Calculated properties

crystal, space group, method, net magnetic moment μ [μ_B/atom]
tetragonal BHS, #82, r²SCAN, 0.00